compound  symmetry  method  remark  top zone-centre optical mode [cm^-1]
C₆Si₃Ti₂W  P3m1  PET-OMat-S (machine-learned potential)  without LO-TO splitting  779
F₆Na₂Ti  P-31m  PET-MAD-S 1.6+D3(BJ) (machine-learned potential)  without LO-TO splitting  593
Ag₂PdZn₂  R-3m  PET-OMat-S (machine-learned potential)  without LO-TO splitting  173
CrMo₆Ta  Cmmm  SevenNet-0 (machine-learned potential)  without LO-TO splitting  195
AsBiCd₂Cs₂  P4mm  DFT (LDA)  without LO-TO splitting  161
MgIn2SnO6  P-6m2  MACE-MPA-0 (machine-learned potential)  without LO-TO splitting  618
NiO₆Sb₂  Cmmm  SevenNet-0 (machine-learned potential)  without LO-TO splitting  715
Ti2Co2Al  Immm  EAM (force field)  doubtful: it relaxed to a cell whose proportions differ from the given one's by over 8%; without LO-TO splitting  333
Mn₅Pd₄  Immm  DFT-r2SCAN  not the ground state; doubtful: it relaxed to a cell whose proportions differ from the given one's by over 8%; without LO-TO splitting  234
Ba₂IrPtSb₂  P-6m2  DFT-PBEsol  without LO-TO splitting  196
GeSc2Se2Te2  R-3m  DFT (LDA)  without LO-TO splitting  261
GaBSi4Sb2  I-4  PET-MAD-S 1.6 (machine-learned potential)  without LO-TO splitting  703
AlSiSb  P-3m1  MACE-MPA-0 (machine-learned potential)  without LO-TO splitting  369
K2CaTa2O7  I4/mmm  DFT (LDA)  without LO-TO splitting  823
As₂GePb  P-4m2  vdW-DF  doubtful: it relaxed to a cell whose proportions differ from the given one's by over 8%; without LO-TO splitting  188
Ag₂Au₄In₃  C2/m  DFT-r2SCAN  without LO-TO splitting  163